1. Pd₄PtAg₄ [I4/mmm], +2% uniaxial strain along [001]: DFT-r2SCAN mean transverse normal strain -0.835 %
2. Sc₂Pt₄ZnCd [Cmmm]: rMS-RPBEl average volume per atom 16.3 Å³/atom
3. Mg3WN3 [Cmcm]: HSE12s DOS near EF (about ±0.4 eV) 0.051 states/eV per atom
4. TiAgAl₂ [Fm3̄m]: DFT-PBEsol compression modulus 109 GPa